DFT results

Ag₂SnH₆ [No. 225]
functional: hybrid DFT (HSE06)
DOS near E_F (about ±0.2 eV): 0.009 states/eV per atom

NaBiHf₂O₆ [No. 44], +2% uniaxial strain along [001]
functional: DFT (r2SCAN)
frequency of the lowest Γ-point optical mode (negative values denote imaginary frequencies): 28.36 cm⁻¹

zinc-blende Si₀.₅Ge₀.₅ [No. 216], +1.5% uniaxial strain along [110]
functional: DFT (PBEsol)
strain-induced change in total energy: 2.043 meV/atom
tension-positive uniaxial stress: 2.104 GPa

tetragonal ZnP₂, +3% biaxial strain in the (001) plane, other dimensions held
functional: PET-OMat-S (machine-learned potential)
strain-induced change in total energy: 16.97 meV/atom
average in-plane stress (σ_xx + σ_yy)/2 (tensile > 0): 4.187 GPa

In₄AlPAs₄ [No. 160], -3% uniaxial strain along [11-20]
functional: DFT (r2SCAN)
mean atomic volume: 26.4 Å^3/atom

B4CO4 [I-4]
functional: LC-ωPBE
calculated E_g (direct): 12.97 eV

Cd₂GeO₄ [No. 121]
functional: r2SCAN+D3(BJ)-ATM
hole eff. mass (directional harmonic avg.): 2.279 m_e

SrPd₂Al₃ [No. 191]
functional: DFT (r2SCAN)
mean atomic volume: 18.8 Å^3/atom

Mg3PtAl3Ge2 [P-62m]
functional: HISS
DOS near E_F (about ±0.2 eV): 0.158 states/eV per atom

Cu₂HgZrSe₂Te₂ [No. 42], -1% biaxial strain in the (100) plane
functional: MS0
mean atomic volume: 26.6 Å^3/atom

SrMg2Bi2 [I4/mmm], -1% biaxial strain in the (001) plane
functional: PBEsol+D3
strain-induced change in total energy: 1.408 meV/atom
average in-plane stress (σ_xx + σ_yy)/2 (tensile > 0): -0.790 GPa

Ba₂Al₄Si₃As [No. 115]
functional: PET-MAD-S 1.6 (machine-learned potential)
elastic tensor component C44: 37.30 GPa
Voigt-Reuss-Hill Poisson ratio ν_VRH: 0.339
polycrystalline longitudinal sound velocity: 4.673 km s⁻¹
aggregate shear-wave velocity V_S: 2.305 km s⁻¹
θ_D from the mean sound velocity: 274.6 K